When the band of the bend of CH bonded to two C and Ru (mixed with the C-C stretch of CH bonded to two C and Ru; umbrella of CH3 bonded to C; the highest in wavenumber of 5 such; 2 modes per cell) at the reacting site after the step O-H* + Ru(EtCp)(dmpd) → O-Ru(EtCp)* + Hdmpd (dmpd = 2,4-dimethylpentadienyl) on Q³ α-cristobalite SiO2(101) surface (4.9 SiOH nm⁻²) (lateral cell size 1.6 nm²) is calculated with r²SCAN+rVV10 (remark: such values missed their lab check in r2SCAN+rVV10; the product may have lower forms), the harmonic wave number of the lowest-energy mode in the band is 1394 cm^-1 and the harmonic wavenumber of the highest mode in the band is 1405 cm^-1.